First-principles data

Q: What does r2SCAN give for an O atom (bonded to 1 In, 1 Ga and 2 Zn; 3.40 Å from the defect) at interstitial H (charge -1; as a hydroxyl; nearest metals In at 2.5 Å, In at 2.5 Å, In at 2.7 Å, Zn at 2.8 Å and Zn at 2.8 Å) in a-InGaZnO4 cooled at a rate of 3 × 10¹² K/s (remark: not checked against measurements; a learned potential made the glass; it may ionize in a larger cell; metals trap two of the electrons, and in HSE06 such forms are almost never as stable as charge +1; includes a lasting rearrangement of the glass; without the cell's charged background, about 0.2 eV higher per unit of positive charge; with the core hole its sign may differ)?
A: The initial-state contribution to the O 1s binding energy shift from the average over O atoms in the defect-free film is -0.22 eV and the initial-state ΔBE(O 1s) vs. the same atom without the defect is -0.12 eV.

Task: estimate the r2SCAN result for an O atom (bonded to 5 Zn; to 4 Zn without the defect; 3.75 Å from the defect) at interstitial H (charge -1; as a hydroxyl; nearest metals Zn at 2.2 Å, Zn at 2.4 Å, Zn at 2.4 Å, Zn at 2.4 Å and Zn at 2.4 Å) in amorphous In-Zn oxide (In:Zn = 1:3) (remark: not checked against measurements; a learned potential made the glass; it may ionize in a larger cell; metals trap two of the electrons, and in HSE06 such forms are almost never as stable as charge +1; without the cell's charged background, about 0.2 eV higher per unit of positive charge; with the core hole its sign may differ).
Answer: initial-state contribution to the O 1s binding energy shift from the average over O atoms in the defect-free film -0.23 eV and initial-state ΔBE(O 1s) vs. the same atom without the defect -0.08 eV

Task: estimate the r2SCAN result for an O atom (bonded to 3 In and 1 Zn; 3.79 Å from the defect) at an O vacancy holding one H (charge -1; as H on metal; the missing O was bonded to 2 In, 1 Ga and 1 Zn; nearest metals Zn at 1.8 Å, In at 1.8 Å, Zn at 2.5 Å, In at 2.7 Å and In at 3.5 Å) in amorphous In-Ga-Zn oxide (In:Ga:Zn = 4:1:1) (remark: not checked against measurements; a learned potential made the glass; it may ionize in a larger cell; metals trap two of the electrons, and in HSE06 such forms are almost never as stable as charge +1; without the cell's charged background, about 0.2 eV higher per unit of positive charge; with the core hole its sign may differ).
Answer: initial-state contribution to the O 1s binding energy shift from the average over O atoms in the defect-free film -0.16 eV and initial-state ΔBE(O 1s) vs. the same atom without the defect 0.01 eV

Task: estimate the r2SCAN result for an O atom (bonded to 2 In and 2 Zn; 3.73 Å from the defect) at an O vacancy (charge 0; the missing O was bonded to 3 In and 1 Zn; nearest metals In at 1.8 Å, In at 2.0 Å, Zn at 2.1 Å, In at 2.6 Å and Ga at 3.3 Å) in amorphous phase of In-Ga-Zn-O with 2:1:1 cation stoichiometry (remark: not checked against measurements; a learned potential made the glass; with the core hole its sign may differ).
Answer: initial-state contribution to the O 1s binding energy shift from the average over O atoms in the defect-free film 0.40 eV and initial-state ΔBE(O 1s) vs. the same atom without the defect -0.19 eV

Q: What does r2SCAN give for an O atom (bonded to 3 In and 1 Zn; 3.35 Å from the defect) at interstitial H (charge -1; as a hydroxyl; nearest metals In at 2.6 Å, In at 2.8 Å, Zn at 2.8 Å, In at 2.9 Å and Zn at 3.0 Å) in amorphous In-Ga-Zn oxide (In:Ga:Zn = 4:2:3) (remark: not checked against measurements; a learned potential made the glass; it may ionize in a larger cell; metals trap two of the electrons, and in HSE06 such forms are almost never as stable as charge +1; without the cell's charged background, about 0.2 eV higher per unit of positive charge; with the core hole its sign may differ)?
A: The initial-state contribution to the O 1s binding energy shift from the average over O atoms in the defect-free film is 0.24 eV and the initial-state ΔBE(O 1s) vs. the same atom without the defect is -0.02 eV.

Q: What does r2SCAN give for an O atom (bonded to 1 In, 1 Ga and 2 Zn; to 1 Ga and 3 Zn without the defect; 3.07 Å from the defect) at an O vacancy holding two H (charge 0; as two H on metals; the missing O was bonded to 2 In and 2 Zn; nearest metals Zn at 2.1 Å, Zn at 2.2 Å, In at 2.2 Å, In at 2.5 Å and Zn at 3.5 Å) in amorphous phase of In-Ga-Zn-O with 1:1:2 cation stoichiometry (remark: not checked against measurements; a learned potential made the glass; with the core hole its sign may differ)?
A: The initial-state contribution to the O 1s binding energy shift from the average over O atoms in the defect-free film is -0.15 eV and the initial-state ΔBE(O 1s) vs. the same atom without the defect is -0.07 eV.